Simulation summary

AgRhS$_{2}$ (space group P2$_{1}$/m) was studied in r²SCAN, where its second-order elastic constant C$_{44}$ equals 8.5 GPa, its second-order elastic constant C$_{55}$ equals 8.7 GPa, its second-order elastic constant C$_{66}$ equals 42.2 GPa, its second-order elastic constant C$_{15}$ equals 0.5 GPa, its second-order elastic constant C$_{25}$ equals -0.8 GPa and its second-order elastic constant C$_{35}$ equals -0.1 GPa.
NbO$_{2}$F (niobium dioxide fluoride) (space group Amm2) was studied in r2SCAN shifted to the HSE06 gap, where its index of refraction for a-polarized light (589 nm) equals 2.12, its n$_{b}$(589 nm) equals 2.38 and its n$_{c}$(589 nm) equals 1.96.